Calculated properties

HSE06 gives a Sb_S center in ordered Mg₀.₅Hg₀.₅S in R-3m (1 in 14) a calculated widest gap near the Fermi level of 0.786 eV, a calculated gap between filled and empty levels of 0.536 eV, a net spin moment of the cell of 1 μB and a largest spin moment on one atom of 0.476 μB.